Within PBEsol, Sb on the Te site in rhombohedral ordered Sn0.5Ge0.5S0.5Te0.5 (R3m) (site fraction 1/7) is found to have a substitution energy of 0.9 eV.
The (110) surface of ZnCdTe2 (I-42d) (6.7 Å film) was studied in MACE-MPA-0 (machine-learned potential), where its surface energy σ equals 0.2 J/m².
cubic Au(111) surface (Fm-3m) (11.8 Å thick film) was studied in PBE+D4, where its surface energy σ equals 1.3 J/m². Experiment gives Au (Fm-3m) a mean surface energy of 1.35 J/m² (solid-vapor interface).
Within PW91, orthorhombic ordered SrCaSi0.5Ge0.5(100) surface (Pmn21) (9.8 Å thick film) is found to have a theoretical minimum direct energy gap of 0.289 eV.